formula & space group & functional & remark & static relative permittivity & experimental value \\
\hline
B$_{14}$Cl$_{2}$Li$_{10}$O$_{25}$ & F23, #196 & r²SCAN & - & 8.1 & - \\
F$_{8}$Na$_{2}$U & I4/mmm, #139 & r²SCAN & has imaginary modes & 5.1 & - \\
Ba3Mn2ZrO9 & P63/mmc & r²SCAN+U and HSE06 & - & 22.2 & - \\
CoFLiO$_{4}$S & P-1, #2 & r²SCAN+U and HSE06 & - & 6.5 & - \\
Ba3SnS4 & Pmm2 & r²SCAN and r²SCAN+rVV10 & - & 31.2 & - \\
BaTaV2O8 & P1 & r²SCAN+U and HSE06 & - & 25.2 & - \\
SrCaCuO3 & C2/m & r²SCAN and HSE06 & - & 12.1 & - \\
Ba$_{2}$CuO$_{6}$W & I4/mmm, #139 & r²SCAN and HSE06 & - & 23.0 & - \\
Ag5(BF4)F4 & I-4 & r²SCAN & - & 9.7 & - \\
O$_{6}$ScY$_{3}$ & R-3, #148 & r²SCAN & - & 13.1 & - \\
ZnInVF6 & C2 & r²SCAN+U and HSE06 & - & 14.3 & - \\
LiGaSiO4 & Pna21 & r²SCAN & - & 5.5 & - \\
CaF$_{6}$MgNi & P-31c, #163 & r²SCAN+U and HSE06 & - & 5.6 & - \\
F$_{2}$Mg$_{2}$O$_{3}$Se & Pnma, #62 & r²SCAN & - & 6.7 & - \\
V2O3 & C2/c & PBEsol+U & - & 17.2 & - \\
CaO$_{6}$SeV & P-31c, #163 & r²SCAN and HSE06 & - & 13.1 & - \\
Ba2Zr6BCl17 & I4/m & r²SCAN and r²SCAN+rVV10 & - & 8.8 & - \\
FeO & C2/m, #12 & PBEsol+U & - & 19.5 & FeO (NaCl type, Fm-3m): static permittivity = 14.2 \\
novgorodovaite (Ca$_{2}$(C$_{2}$O$_{4}$)Cl$_{2}$·2H$_{2}$O) & - & r²SCAN & - & 6.3 & - \\
MgHgSi2P4 & I-4 & r²SCAN & - & 12.7 & - \\
HfO$_{4}$Sn & Cmmm, #65 & r²SCAN & - & 16.4 & - \\
CaAu2GeSe2S2 & C2 & r²SCAN and r²SCAN+rVV10 & - & 14.4 & - \\
CaIrTeO6 & P-31c & r²SCAN and HSE06 & - & 9.9 & - \\
Sc2(CN2)3 & C2/m & r²SCAN & - & 14.6 & - \\